Computed values

* gaseous hexafluoroacetylacetone (enol) (Hhfac), O atom (bonded to H and C; donating an H bond to O), isolated molecular species: RPBE ΔSCF on r2SCAN+rVV10 geometries vacuum-referenced O 1s core-level binding energy calibrated against one experimental peak 540.22 eV, ΔBE(O 1s) vs. gas-phase H<sub>2</sub>O (reference O bonded to 2 H) 0.32 eV